formula & space group & case & functional & result & observed \\
\hline
cubic perovskite CaMoO3 & Pm-3m & on the lattice of SrMoO3 & DFT-PBEsol & lowest optical phonon at the zone centre (negative if imaginary) -83.35 cm⁻¹ & - \\
GeSe & - & sheet, +3% biaxial strain in its plane & PET-OMat-S (machine-learned potential) & lowest optical phonon at the zone centre (negative if imaginary) 69.54 cm⁻¹ & - \\
MgSe & #186 & using the MgS cell parameters & DFT-PBE & lowest optical phonon at the zone centre (negative if imaginary) 22.74 cm⁻¹; mean electronic relative permittivity 4.671; long-wavelength refractive index (mean over directions) 2.161; birefringence (extraordinary less ordinary index) 0.014 & unstrained MgSe (halite type, Fm-3m): refractive index 2.48 (at 589 nm); unstrained MgSe (rock-salt, Fm-3m): electronic permittivity 5.95 \\
wurtzite AlP & #186 & (0001) plane strained biaxially by -1% & DFT-PBEsol & lowest optical phonon at the zone centre (negative if imaginary) 97.58 cm⁻¹; mean electronic relative permittivity 8.418 & unstrained AlP (F-43m): electronic permittivity 7.5 (300 K) \\